Computed values

formula  space group  system  functional  remark  aluminum-27 A-tensor principal value closest to zero [MHz]  aluminum-27 A-tensor principal value ranked second by magnitude [MHz]  largest-magnitude principal value of the ²⁷Al hyperfine tensor [MHz]
wurtzite AlN  P63mc  C on N's site next to Hf on Al's site, charge -1, spin 1/2, about Cs symmetry, nucleus: Al with 4 N at 1.85 to 1.90 Å, 3.2 Å from the atom with the most spin, mean of 2 alike  HSE06 hybrid DFT  the isotropic part lacks core polarization  20.7  21.2  24.3